Crystal  System  Functional  Remark  Result
amorphous InGaZnO4  interstitial Au  HSE  this method missed its lab check; a learned potential made the glass; only 3 of 6 sites gave a value; often inside a band  SD of vertical charge transition level from E_VBM across defect sites (q: 0 → -1) 0.21 eV
non-crystalline La₀.₁₈₁₈Si₀.₁₈₁₈O₀.₆₃₆₄  nickel incorporated on the silicon site  HSE  this method missed its lab check; a learned potential made the glass; often inside a band  SD of vertical charge transition level from E_VBM across defect sites (q: -2 → -3) 0.30 eV